Crystal, Symmetry, System, Theory, Result
Cs2CdS2, Ibam, -1.6% biaxial strain in the (010) plane, PBEsol, strain energy Es 2.249 meV per atom; avg. in-plane stress (+ = tension) -0.679 GPa
cesium zinc bismuth fluoride (CsZnBiF6), "P312, trigonal", (10-10)-plane biaxial strain: -1%, PBEsol, strain energy Es 0.345 meV per atom; avg. in-plane stress (+ = tension) -0.269 GPa
Nb-Rh compound NbRh5, "Cmmm, orthorhombic", (001)-plane biaxial strain: -1.2%, PET-OMAD-S (machine-learned potential), strain energy Es 5.676 meV per atom; avg. in-plane stress (+ = tension) -5.515 GPa
AgAlO2, P63/mmc, +1% biaxial strain in the (0001) plane, r2SCAN, strain energy Es 2.413 meV per atom; avg. in-plane stress (+ = tension) 3.749 GPa
In3Al2P4Sb, "Imm2, orthorhombic", uniaxial [100] strain of -0.8%, SevenNet-0 (machine-learned potential), "strain energy Es 0.364 meV per atom; uniaxial stress (+ tensile, − compressive) -0.565 GPa"
SiGe7, "P-4m2, tetragonal", "ε = -3% along [110], all other strain components zero", GFN1-xTB (tight binding), "strain energy Es 7.131 meV per atom; uniaxial stress (+ tensile, − compressive) -3.155 GPa"
In2O3 (diindium trioxide), "C2/m, monoclinic", uniaxial [100] strain of +1.5%, r2SCAN, "strain energy Es 0.911 meV per atom; uniaxial stress (+ tensile, − compressive) 1.595 GPa"
B2NP, Pmc21, +3.6% biaxial strain in the (001) plane, PBEsol, strain energy Es 39.62 meV per atom; avg. in-plane stress (+ = tension) 19.27 GPa
scandium copper oxide (Sc3CuO6), "P-1, triclinic", (010)-plane biaxial strain: +1.5%, MACE-MPA-0 (machine-learned potential), strain energy Es 4.830 meV per atom; avg. in-plane stress (+ = tension) 4.520 GPa
KB3S5, "P1, triclinic", uniaxial [010] strain of +1.2%, r²SCAN+D3(BJ), "strain energy Es 1.204 meV per atom; uniaxial stress (+ tensile, − compressive) 1.599 GPa"
wurtzite InP, P63mc, "+1.5% uniaxial strain along [1-100], other dimensions held", PET-MAD-S 1.6 (machine-learned potential), "strain energy Es 1.911 meV per atom; uniaxial stress (+ tensile, − compressive) 1.588 GPa"
PbTe, P63/mmc, +2.4% biaxial strain in the (11-20) plane, MACE-MPA-0 (machine-learned potential), strain energy Es 7.592 meV per atom; avg. in-plane stress (+ = tension) 1.383 GPa
L12-ordered CrPt3, -, (001)-plane biaxial strain: -0.75%, PET-OMat-S (machine-learned potential), strain energy Es 1.410 meV per atom; avg. in-plane stress (+ = tension) -2.067 GPa
NaLiCdO2, C2/m, +0.75% biaxial strain in the (001) plane, PBEsol, strain energy Es 0.544 meV per atom; avg. in-plane stress (+ = tension) 0.882 GPa
InPS3Se, "P1, triclinic", "ε = +3% along [001], all other strain components zero", N12, "strain energy Es 1.724 meV per atom; uniaxial stress (+ tensile, − compressive) 0.984 GPa"
SrSbBiO6, "P312, trigonal", uniaxial [11-20] strain of -3%, OFR2, "strain energy Es 5.203 meV per atom; uniaxial stress (+ tensile, − compressive) -3.546 GPa"